formula & space group & case & functional & remark & isotropic ¹¹B hyperfine coupling a [MHz] & axial ¹¹B hyperfine coupling b (A∥ = a + 2b) [MHz] \\
\hline
h-BN & P6$_3$/mmc & C-vacancy pair (C$_\text{N}$–v$_\text{N}$), at the measured lattice, charge +1, spin 1/2, about Cs symmetry, nucleus: B with 1 N at 1.41 Å and 1 C at 1.51 Å, 1.51 Å from the atom with the most spin & r2SCAN on HSE06 geometries & in a test radical the isotropic part was over 25% off the all-electron value & -22.5 & -2.67 \\